Computed values

Task: estimate the r2SCAN meta-GGA result for Cr$_4$ZrSc (space group P$\bar{3}$m1).
Answer: calculated band gap E$_g$ 0.00 eV

Q: What does r2SCAN meta-GGA give for Ni$_3$S$_4$ (space group Fd$\bar{3}$m)?
A: The max. atomic moment is 0.47 μB, the net magnetization is 0.03 T and the unsigned degree of spin polarisation at E$_F$ is 59 %.

Task: estimate the r2SCAN+U result for Mn$_4$Li$_5$O$_{10}$ (space group P1).
Answer: max. atomic moment 3.20 μB and energy of the lowest non-ferromagnetic order relative to the ferromagnetic state -3 meV per magnetic atom

Task: estimate the r2SCAN+rVV10 result for Heusler SnMnNi$_2$ (space group Fm$\bar{3}$m).
Answer: mass density 8.97 g/cc, E$_{hull}$ (compound itself excluded from the hull) 0 meV atom⁻¹, cohesive energy 4.45 eV per atom and N(E$_F$) 0.49 per eV per atom

Task: estimate the r2SCAN meta-GGA result for Rh$_5$BaGe$_3$ (space group Cmcm).
Answer: average volume per atom 17.9 Å³/atom

Q: What does r2SCAN meta-GGA give for Sn$_2$CdCa$_3$ (space group P$\bar{3}$m1)?
A: The mass density is 4.66 g/cc, the E$_{hull}$ (compound itself excluded from the hull) is 55 meV atom⁻¹, the cohesive energy is 2.93 eV per atom and the N(E$_F$) is 0.38 per eV per atom.

Task: estimate the r2SCAN meta-GGA result for NaB$_2$F$_7$ (space group Cm).
Answer: mass density 2.05 g/cc and cohesive energy 5.05 eV per atom

Q: What does r2SCAN+U give for Fe2V4O13 (space group P2/m)?
A: The formation energy per atom is -2.11 eV per atom.

Q: What does r2SCAN meta-GGA give for double perovskite LiBa2ReO6 (space group Fm-3m)?
A: The average volume per atom is 13.4 Å³/atom.

Q: What does HSE06 hybrid DFT give for Ag$_3$CsSe$_2$ (space group P$\bar{3}$m1)?
A: The magnetic moment per atom is 0.00 Bohr magnetons per atom.

Q: What does r2SCAN meta-GGA give for In$_2$Au$_7$Pt (space group C2/m) (without spin polarization)?
A: The modulus of rigidity (G) is 23 GPa and the modulus of elasticity is 65 GPa.

Task: estimate the HSE06 hybrid DFT result for WLiCsS$_4$ (space group I$\bar{4}$).
Answer: calculated band gap E$_g$ 2.82 eV